Q: What does HSE give for the Al-S pair (Al_Ge–S_Ge) in Ge (net spin 0 μB at charge +1 and 1 μB at charge 0) (remark: depends on the cell's size)?
A: The mass-weighted displacement ΔQ between the charge states (+1/0) is 1.33 amu^½ Å and the largest displacement of an atom between the charge states (+1/0) is 0.06 Å.

Task: estimate the rev-vdW-DF2 result for atomic Rh adsorbed on Al/Rh-terminated RhAl(110) precovered with 3.0 I per nm² (1.01 nm² cell).
Answer: shortest bond from adsorbate Rh to surface Al 2.37 Å and shortest bond from adsorbate Rh to surface Rh 2.88 Å

Task: estimate the r2SCAN+rVV10 result for a surface O atom (bonded to H and Ga, and to Ga of the adsorbate; 0.3 Å below the adsorbate-free surface's top heavy atom) beside the adsorbed product of the step O-H* + GaEt3 → O-GaEt2* + C2H6 on hydroxylated β-Ga2O3(010) (5.8 terminal OH/nm², 5.8 bridging OH/nm²) (coverage 0.73 per nm²) (remark: the product may have lower forms).
Answer: bond length O-H 0.97 Å, bond length O-Ga 1.92 Å and bond length O-Ga (to the adsorbate) 2.00 Å

Task: estimate the r2SCAN molecular dynamics result for the recoil ejection of W from the surface of initially bare W(110), then modified (added O: 4.7 per nm²) (kick along the outward normal to the W atom, which has 10 W-W and 2 W-O bonds to the surface and lies 1.15 Å below the highest atom, 0.85 nm² cell at 0 K, one trajectory after a recoil of 12.58 eV).
Answer: magnetic moment within the W's atomic spheres (at 15.43 fs) 0.00 μB, magnetic moment within the W's atomic spheres (at 32.27 fs) 1.11 μB, magnetic moment within the W's atomic spheres (at 47.24 fs) 2.22 μB, magnetic moment within the W's atomic spheres (at 68.24 fs) 2.84 μB, magnetic moment within the W's atomic spheres (at 89.24 fs) 3.31 μB and magnetic moment within the W's atomic spheres (at 116.24 fs) 3.80 μB

Q: What does G0W0@ωB97X-D3(BJ)//ωB97X-D3(BJ) give for gaseous CF2I2 (name: difluorodiiodomethane)?
A: The binding energy of occupied level 1 (counted from the highest, with levels of like energy grouped) is 9.9 eV, the binding energy of occupied level 2 (counted from the highest, with levels of like energy grouped) is 10.3 eV, the binding energy of occupied level 3 (counted from the highest, with levels of like energy grouped) is 10.8 eV, the binding energy of occupied level 4 (counted from the highest, with levels of like energy grouped) is 11.0 eV, the binding energy of occupied level 5 (counted from the highest, with levels of like energy grouped) is 11.9 eV and the binding energy of occupied level 6 (counted from the highest, with levels of like energy grouped) is 14.7 eV.

Q: What does BEEF-vdW + harmonic transition-state theory on rescaled rev-vdW-DF2 geometries and vibrations give for outward B diffusion at the mixed Mo/Si-terminated (110) surface of tetragonal MoSi2 (1.9 B atoms/nm², from its most stable site up to 2.15 Å deep to that on the surface) (remark: not checked against measurements; metastable, as a structure with a displaced host atom lies lower; the highest saddle may be that of a move along the surface; the saddle leads to a state with a displaced host atom)?
A: The log10 of the rate constant in s⁻¹ (200 °C) is 11.1, the log10 of the rate constant in s⁻¹ (300 °C) is 11.5 and the log10 of the rate constant in s⁻¹ (400 °C) is 11.7.

Task: estimate the DD-PBE0 on HSE06 geometries result for Zn on Si's site next to interstitial Cr in diamond cubic Si (Fd-3m) (charge 0, spin 2, about Cs symmetry, nucleus: Si with 4 Si at 2.33 to 2.36 Å, 4.86 Å from the atom with the most spin, mean of 2 alike).
Answer: net spin on the atom (in its Voronoi cell) 0.015 electrons

Q: What does HISS give for an O interstitial near the Al2O3/GaN(0001) interface (0.0 Å into the GaN from interface 2, the N face, (000-1), of GaN against Al2O3, bonded to 3 Ga at charge +2, bonded to 3 Al at charge -2) (remark: one site in one model; includes a wider rearrangement of the stack; the defect moves or rebonds away from this site; not converged with the cell's size; its depth differs with its charge; the same calculation in HSE06 missed its lab check)?
A: The effective correlation energy U (charge 0) is 1.42 eV.

Task: estimate the rev-vdW-DF2 result for the dissociation of adsorbed MoOF4 into adsorbed MoOF3 and F on CO-precovered Mo(110) (10.7 CO per nm²) (1.12 nm² cell) (remark: this method missed its lab check on clean surfaces' barriers; a ligand has nearly left the adsorbed molecule).
Answer: activation barrier from the adsorbed reactant 0.38 eV

Task: estimate the r2SCAN ΔSCF on r2SCAN+rVV10 geometries result for a C atom (bonded to 3 H and C) of intact adsorbed acetic acid on clean (100) surface of copper (coverage 0.99 per nm²) (remark: the hole is probably overscreened in this small cell; a charge-transfer final state, so the main line may lie higher).
Answer: core-level C 1s binding energy (from the Fermi level, calibrated to one measured line) 286.36 eV

Task: estimate the HSE06 ΔSCF on r2SCAN geometries result for the O atom (of those within 4 Å) whose 1s level changes most at an O vacancy (charge +2) in amorphous In-Ga-Zn oxide (In:Ga:Zn = 10:1:1) (remark: not checked against measurements; a learned potential made the glass; without the cell's charged background, about 0.2 eV higher per unit of positive charge; some sites aren't minima in HSE06; some sites include a lasting rearrangement of the glass).
Answer: core-level O 1s binding-energy shift (relative to its element's mean in the defect-free film, mean over the 10 sites where it's bonded to 4 In) 0.30 eV

Task: estimate the PBEsol on HSE06 geometries result for the Nb-F pair (Nb_Zr–F_i) in monoclinic ZrO2 (P21/c, #14) (charge -1, spin 1/2, about C1 symmetry, nucleus: Zr with 7 O at 2.04 to 2.30 Å, 3.8 Å from the atom with the most spin) (remark: hardly checked against measurements for such a metal; the isotropic part lacks core polarization).
Answer: axial ⁹¹Zr hyperfine coupling b (A∥ = a + 2b) -1.28 MHz

Task: estimate the r²SCAN result for the Al-Si pair (Al_Y–Si_Y) in bixbyite Y2O3 (charge +1, on the Y site with 6 O at 2.28 Å and the Y site with 6 O at 2.25 to 2.33 Å) (remark: such values missed their lab check).
Answer: initial-state O 1s binding-energy shift from the perfect crystal (one atom 1.5 Å from the defect's centre) -0.40 eV, initial-state O 1s binding-energy shift from the perfect crystal (one atom 1.6 Å from the defect's centre) 0.42 eV, initial-state O 1s binding-energy shift from the perfect crystal (one atom 2.6 Å from the defect's centre, the 3rd highest in value of 3 sorts there) 0.18 eV, initial-state O 1s binding-energy shift from the perfect crystal (one atom 2.6 Å from the defect's centre, the 2nd highest in value of 3 sorts there) 0.79 eV, initial-state O 1s binding-energy shift from the perfect crystal (one atom 2.6 Å from the defect's centre, the highest in value of 3 sorts there) 1.03 eV and initial-state O 1s binding-energy shift from the perfect crystal (one atom 2.8 Å from the defect's centre) 0.07 eV

Task: estimate the r²SCAN result for BeO (P63mc, #186) (wurtzite structure, in tension along [10-10], other stresses relaxed).
Answer: lowest phonon frequency (over a small supercell's wavevectors without the translations, negative if imaginary, at 12.5% tensile strain) 7.09 THz

Q: What does r2SCAN+rVV10 give for a bilayer of α-In2Se3-type In2Te3 (fourfold side down) sliding from AbBcA BcCaB to AbBcA CaAbC stacking (sites lettered from the bottom, anions in capitals) (remark: not checked against measurements; rough, as the gap is nearly or fully closed; a layer's own planes slip at some shifts, so it may keep its form only by symmetry; a change to the β form may be easier than sliding)?
A: The sliding barrier (out of AbBcA BcCaB stacking) is 29.00 meV per unit cell, the sliding barrier per area (out of AbBcA BcCaB stacking) is 1.791 meV/Å² and the sliding barrier (out of AbBcA CaAbC stacking) is 21.18 meV per unit cell.

Task: estimate the harmonic transition-state theory on r2SCAN+rVV10//rev-vdW-DF2 result for the reaction SiCl3OCH3* → SiCl2OCH3* + Cl* on Si-terminated ZrSi2(021) (axes c < a < b) (remark: the same calculation in rev-vdW-DF2 missed its lab check on barriers; the saddle is mainly another motion than the bond's breaking).
Answer: log10 of the backward rate constant in s⁻¹ (300 °C, per site at unit coverages) -7.2 and log10 of the reaction probability per collision from the gas (300 °C) -4.0

Q: What does r2SCAN with HSE06 band edges give for an interstitial Au atom in rhombohedral AlF3 (remark: a lower state may be missing; spin-orbit coupling matters here, and is left out; less sure for a partly filled d or f shell; an unsure finite-size correction; the host's gap may be too narrow)?
A: The transition level above valence band (+2/+1) is 2.06 eV and the transition level below conduction band (+2/+1) is 8.45 eV.

Q: What does RPBE//r2SCAN+rVV10 give for the reaction Sc* + NbCl5(g) → [1 Nb in Sc's place, with 2 Cl adsorbed]* + ScCl3(g) at a top Sc atom (originally bonded to 5 O) on bare bixbyite Sc2O3(111) (1.67 nm² cell) (remark: not checked against measurements)?
A: The reaction energy of the conversion is -2.64 eV.

Task: estimate the r²SCAN result for (V_O + H) near the interface of amorphous SiO2 with overlying orthorhombic Hf0.5Zr0.5O2(100) (1.9 Å into the amorphous SiO2 from interface 1) (remark: one site in one model; the passivant doesn't stay bonded at the defect; a nearby site is lower; a lower state of another sort isn't counted; the same calculation in HSE06 missed its lab check).
Answer: transition level above valence band of orthorhombic Hf0.5Zr0.5O2 (+3/+1) 0.84 eV

Q: What does ωB97M-V//ωB97X-D3(BJ) give for the gas-phase dissociation CoF(iPr-amd)⁺ → CoF⁺ + iPr-amd (iPr-amd: N,N'-diisopropylacetamidinato) (remark: not checked against measurements; a ground state's spin is unsure)?
A: The dissociation energy at 0 K is 5.12 eV.

Q: What does HISS + one-dimensional multiphonon theory with HSE06 coupling give for the S-C pair (S_C–C_i) in 4H-SiC (P63mc, #186) (on the hexagonal site of C, net spin 0 μB at charge +2 and 1 μB at charge +1) (remark: it has rearranged away from the named sites; the pair isn't bound at some charges; the carrier changes its orbital on the way; such values missed their lab check badly, and real capture can be far faster)?
A: The direct multiphonon capture cross-section at 300 K (hole capture at charge +1) is 2.6e-20 cm².

Q: What does CCSD(T)//ωB97X-D3(BJ) give for the gas-phase dissociative electron attachment e⁻ + AsMe2(OtBu) → AsMe(OtBu)⁻ + CH3 (remark: not checked against measurements)?
A: The thermochemical threshold energy at 0 K is 1.89 eV.

Task: estimate the r2SCAN+rVV10 result for the etch step (*O)2Si(OH)2 + H2O(g) + H2O(g) → (*O)Si(OH)3 + *OH + H2O(g) (H2O breaking the Si-O back bond, with a second H2O as the proton's relay; once the site has reacted with 1 H2O) on non-crystalline Si2N2O with functional groups at areal densities of 1.7 nm⁻² (NH2), 3.4 nm⁻² (OH) and 3.4 nm⁻² (NH) (at the Si that starts bonded to O at 1.61, O at 1.62, O at 1.64 and O at 1.65 Å, whose 1.65 Å bond breaks, 1.18 nm² cell) (remark: not checked against measurements; a better way to the gas may need less; its edge-sharing tetrahedra may be unusually reactive; one patch of a glass that a learned potential made; one site of one small amorphous model; the reference surface relaxed to a lower form; the surface is metastable, as it has a lower form).
Answer: desorption energy of the gaseous product 0.47 eV

Q: What does LC-ωPBE-D3(BJ)/SMD//B3LYP-D4 give for the aqueous cleavage of the Si-O bond of Si(CH3)2-O in the ring Si(CH3)2O(SiH2O) (a cluster model of a low-k organosilicate) by HF with H3O⁺ (3 further explicit waters, etchant at 1 mol/L, its parts already together, associative path) (remark: this method missed its lab check; the change with temperature is unreliable)?
A: The log10 of the Eyring rate per bond in s⁻¹ (80 °C, 1 mol/L of preassociated etchant) is 5.0.